Computed values

compound; symmetry; system; method; remark; computed width of the largest electronic gap close to EF [eV]; computed HOMO-LUMO energy gap ΔEHL [eV]
monoclinic NiScF5; C2/c, No. 15; neutral fluorine self-interstitial, 28-site supercell; r²SCAN+rVV10; not the ground state; 2.624; 0.000